First-principles data

crystal; space group; expt.; functional; density ρ [g/cm3]; decomposition energy (negative if stable) [meV per atom]; cohesive energy (E_coh) [eV per atom]
Cs2ZnTe2; P-4m2; -; r2SCAN+rVV10; 5.11; 168; 2.56
coesite (SiO2); C2/c, monoclinic; density = 2270 kg/m³ (α tridymite), cohesive energy = 6.3685 eV per atom (coesite, 0 K); r2SCAN meta-GGA; 2.91; 14; 6.43